Simulation summary

Task: estimate the HSE06 hybrid DFT result for a neutral O vacancy in MgNb2O6 (space group Pbcn) (O-rich).
Answer: defect formation energy 5.8 eV

Task: estimate the r2SCAN+rVV10 result for a neutral Al vacancy in Zn3Al2Te6 (space group R3) (Al-rich).
Answer: defect formation energy 3.5 eV

Task: estimate the r2SCAN meta-GGA result for a neutral vacant selenium site (Va_Se) in AgInTeSe (space group #24) (under selenium-rich conditions).
Answer: defect formation energy 2.2 eV

Q: What does r2SCAN meta-GGA give for a neutral vacant carbon site (Va_C) in ScNiC₂ (space group #129) (under carbon-rich conditions)?
A: The defect formation energy is 1.1 eV.

Task: estimate the r2SCAN meta-GGA result for a neutral O vacancy in NaScGe2O6 (space group C2/c) (O-rich).
Answer: defect formation energy 3.8 eV

Task: estimate the r2SCAN meta-GGA result for a neutral Cd vacancy in CsCd4As3 (space group P4/mmm) (Cd-rich).
Answer: defect formation energy 1.3 eV

Task: estimate the r2SCAN+rVV10 result for a neutral vacant tellurium site (Va_Te) in BiRhTe (space group #198) (under tellurium-rich conditions).
Answer: defect formation energy 3.4 eV

Q: What does r2SCAN+rVV10 give for a neutral vacant silver site (Va_Ag) in Nd₂AgSe (space group #63) (under silver-rich conditions)?
A: The defect formation energy is 1.2 eV.